First-principles data

Q: What does DFT (LDA) give for Sr₂FeBiO₆ (#225) (remark: not the ground state)?
A: The largest spin moment on one atom is 2.393 μB.

Q: What does DFT (LDA) give for rhombohedral BiAlO₃?
A: The mean electron effective mass is 0.37 electron masses.